Computed values

Compound	Case	Method	As Bader charge q (ground state) [e]	Defect-induced change in the Bader charge on arsenic [e]
zincblende GaAs	O–O defect pair (O_As–O_As), charge +2, atom: As with 4 Ga at 2.44 to 2.56 Å, 3.8 Å from the defect	DFT-r2SCAN	-0.66	0.01